First-principles data

* bare W(110) vs. a-SiO2 (4.1 OH/nm²), initial uptake of tris(dimethylamino)silane after the inhibitor aniline (100 Pa; a full layer wherever it stays), precursor at 10 Pa: transition-state theory on rev-vdW-DF2//r2SCAN+rVV10 (no better than guessing on published processes) (remark: this method missed its lab check on sticking probabilities; first steps on ideal surfaces, not a film's selectivity; one patch of a glass that a learned potential made; the slab has a lower form; this approach missed its lab check on selectivity; uptake on W(110) is rough) log10 of the W(110)/SiO2 uptake rate ratio at 150 °C -3.5, log10 of the W(110)/SiO2 uptake rate ratio at 250 °C -2.9, log10 of the W(110)/SiO2 uptake rate ratio at 350 °C -2.6